First-principles data

compound & theory & remark & log10 of the forward rate constant in s⁻¹ (200 °C) & log10 of the forward rate constant in s⁻¹ (300 °C) & log10 of the forward rate constant in s⁻¹ (400 °C) & log10 of the backward rate constant in s⁻¹ (300 °C, per site at unit coverages) & log10 of the reaction probability per collision from the gas (300 °C) \\
\hline
reaction AlF$_3$* → AlF$_2$* + F* on Al-terminated D023-ZrAl$_3$(110) & harmonic transition-state theory on r2SCAN+rVV10//rev-vdW-DF2 & the same calculation in rev-vdW-DF2 missed its lab check on barriers & 6.5 & 7.7 & 8.5 & 10.2 & 0.0 \\